With DFT (LDA), we obtain for Ge2SbGaTeSe4 (P3m1) (remark: doubtful: it includes the strain energy of another functional's geometry) a ΔEf of -0.19 eV atom⁻¹.
With DFT-PBEsol, we obtain for Mo incorporated on the Hf sublattice (site 5 of 5) in Hf7TiC4N4 (Pmm2) (1 in 14) a DOS near EF (about ±0.4 eV) of 0.257 states/eV per atom.